First-principles data

[PBE+D3(BJ)] Li₂CuAgGa₄S₈ (Amm2) (remark: doubtful: it includes the strain energy of another functional's geometry): formation energy referenced to the I4̄2m phases of LiCuGa₂S₄ and LiAgGa₂S₄ = 5.380 meV per atom